{"formula": "HfTe5", "sg": "Cmcm", "case": "dilute Zr solute", "xc": "r2SCAN+rVV10", "remark": "it replaces Hf; with a chemical potential of -3.02 eV for the replaced atom", "solution energy relative to the elemental solute [eV]": -3.43}
{"formula": "cubic CaAuBi", "case": "dilute-limit Cu incorporation", "xc": "r2SCAN+rVV10", "remark": "it replaces Au; with a chemical potential of -0.51 eV for the replaced atom", "solution energy relative to the elemental solute [eV]": 0.27}
{"formula": "FeB-type TiSi", "case": "dilute-limit Ta incorporation", "xc": "DFT-r2SCAN", "remark": "it replaces Ti; with a chemical potential of -1.54 eV for the replaced atom", "solution energy relative to the elemental solute [eV]": -1.07}
{"formula": "CoNi3Si4", "sg": "P21/m", "case": "dilute Ga solute", "xc": "DFT-r2SCAN", "remark": "it replaces Si; with a chemical potential of -0.31 eV for the replaced atom", "solution energy relative to the elemental solute [eV]": -0.01}
{"formula": "orthorhombic W2C", "case": "dilute-limit Ru incorporation", "xc": "DFT-r2SCAN", "remark": "it replaces W; with a chemical potential of 0.0 eV for the replaced atom", "solution energy relative to the elemental solute [eV]": 0.68}
{"formula": "MnGe", "sg": "#198", "case": "dilute-limit As incorporation", "xc": "DFT-r2SCAN", "remark": "it replaces Ge; with a chemical potential of 0.0 eV for the replaced atom", "solution energy relative to the elemental solute [eV]": -0.13}
{"formula": "Zr2Fe3Si", "sg": "#194", "case": "dilute-limit Sr incorporation", "xc": "DFT-r2SCAN", "remark": "it replaces Zr; with a chemical potential of -0.58 eV for the replaced atom", "solution energy relative to the elemental solute [eV]": 3.09}
{"formula": "α′-FeCo", "case": "dilute-limit Au incorporation", "xc": "DFT-r2SCAN", "remark": "it replaces Fe; with a chemical potential of -0.43 eV for the replaced atom", "solution energy relative to the elemental solute [eV]": 0.97}